Task: estimate the DFT-HSE06 result for ordered ZnAs0.5P0.5 (Pca2_1).
Answer: formation energy -0.22 eV/atom

Q: What does DFT-r2SCAN give for the (001) face of CaBiAlTiO6 (Pc) (remark: may be polar)?
A: The surface formation energy is 1.25 J/m2.

Task: estimate the DFT-r2SCAN result for MAX-phase Ti2GaC (spin-orbit: if heavy).
Answer: ρ_el-ph (T = 300 K, lowest-resistivity direction) 10.79 micro-ohm cm, resistivity anisotropy ρ_max/ρ_min 4.91, phonon-limited resistivity at 77 K from the Ziman formula (r2SCAN, including any spin-orbit correction) 1.55 micro-ohm cm, phonon-limited TCR at 300 K (r2SCAN, including any SOC correction) 0.419 % per K, r2SCAN Drude scattering time τ of electrons at 300 K, including any SOC correction 22.3 fs and r2SCAN plasma energy including any spin-orbit correction 3.87 eV

Task: estimate the r2SCAN+DMFT at 600 K, paramagnetic, with an assumed rate for phonons result for Ca2CuN2 (I4/mmm) (double counting: following, bands: r2scan, kelvin: 600) (remark: with mostly assumed scattering).
Answer: dc resistivity ρ at T = 600 K (DMFT) 100 micro-ohm cm and S (DMFT, 600 K) -11 μV K⁻¹

Task: estimate the r2SCAN+rVV10 result for Zn3Ru8Te19 (Pmn2_1).
Answer: K_0 100 GPa

Task: estimate the DFT-r2SCAN result for Co2Ni13 (P-1).
Answer: atomic volume 10.5 Å3/atom

Task: estimate the DFT-r2SCAN result for Sc5Si2S3 (Cmmm).
Answer: phonon-limited resistivity at 300 K along the most conductive direction (r2SCAN, with any spin-orbit correction) 23.99 micro-ohm cm

Q: What does DFT-r2SCAN give for Hf7C5Cl4 (P-3m1)?
A: The net magnetic moment μ is 0.00 μB per atom.

In the lab, Al2SiO5 (Pnma) shows a density of 3.2 g/cm³ (sillimanite, approximate).
Task: estimate the DFT-r2SCAN result for sillimanite (Al2SiO5).
Answer: mass per unit volume 3.24 g/cm^3, energy above the convex hull of competing phases -1 meV per atom and cohesion energy 6.46 eV/atom

Task: estimate the r2SCAN+rVV10 result for LiInSe2 (Fd-3m).
Answer: net magnetic moment μ 0.00 μB per atom

Q: What does r2SCAN, from the optical spectrum give for Ba5Bi6O18 (R3m)?
A: The Drude plasma frequency is 2.48 eV.

Q: What does DFT-HSE06 give for ZnGa2GeN4 (Pmn2_1)?
A: The min[E_CB2(k) − E_CB1(k)] for k near the CBM (HSE06, up to 5 eV) is 2.46 eV.

Q: What does r2SCAN+rVV10 give for Sr2MgBi2 (Cmc21)?
A: The formation energy is -0.97 eV/atom.

Task: estimate the DFT-r2SCAN result for KLi2As (Pmmn) (temperature: 300).
Answer: phonon thermal conductivity along the c axis at 300 K from r2SCAN Boltzmann transport calculations 1.44 W m-1 K-1

Q: What does DFT-r2SCAN give for Al2SnO5 (Cmcm)?
A: The mass per unit volume is 4.79 g/cm^3, the energy above the convex hull of competing phases is 98 meV per atom and the cohesion energy is 5.75 eV/atom.

In experiments on ZnS (F-43m), the thermal conductivity is 26.5 W/(m K) (zincblende, 273 K).
Q: What does DFT-r2SCAN give for sphalerite (zinc sulfide) (temperature: 300)?
A: The phonon thermal conductivity along the c axis at 300 K from r2SCAN Boltzmann transport calculations is 35.99 W m-1 K-1.

Q: What does DFT-r2SCAN give for Ta3Ru (P4/mmm)?
A: The mass per unit volume is 15.91 g/cm^3, the energy above the convex hull of competing phases is -28 meV per atom, the cohesion energy is 7.85 eV/atom and the density of states at the Fermi level is 0.36 per eV per atom.

Q: What does DFT-r2SCAN give for ordered K0.25Na0.75Si2 (P6/mmm)?
A: The polarization-dependent reflectance difference (633 nm) is 40 points and the redness minus yellowness (a* − b*) is 32.

Task: estimate the DFT-HSE06 result for Ir2B (P4_2/mnm).
Answer: formation energy 0.10 eV/atom

Task: estimate the DFT-r2SCAN result for AlGe2P (Pmm2).
Answer: atomic volume 21.7 Å3/atom

Q: What does rev-vdW-DF2 give for COF2 (Cmcm)?
A: The formation energy is -1.57 eV/atom.

Q: What does r2SCAN, intrinsic part, bands filled at 300 K give for Bi3SbAs2 (Cm)?
A: The σ_SH (r2SCAN) is 458 ħ/e S/cm and the σ_SH (r2SCAN, spin ∥ spin current) is 338 ħ/e S/cm.

Task: estimate the DFT-r2SCAN result for the (001) surface of MgZr2N3 (Immm).
Answer: surface formation energy 1.42 J/m2

Q: What does r2SCANh give for MgAu2O4 (I41/a) (remark: without LO-TO splitting)?
A: The top zone-centre optical mode is 653 cm⁻¹.